Simulation summary

We ran transition-state theory on ωB97M-V//r2SCAN+rVV10 on the reaction O-H* + HfCl4 → O-HfCl3* + HCl at a full inhibitor layer of methanethiol (bound by MeSH + OH* → CH3S* + H2O; 3.3 per nm²), less one molecule per cell, on amorphous HfO₂ surface with an OH density of 6.7 nm⁻² (1.19 nm² supercell, gas pressure 10 Pa) (remark: not checked against measurements; from a constrained structure, not a true saddle; one patch of a glass that a learned potential made; with estimated vibrations) and found that its lg(k/s⁻¹) for the reaction starting from the adsorbed state, 250 °C is 2.0 and its log10 of the reaction probability at 250 °C is 0.0.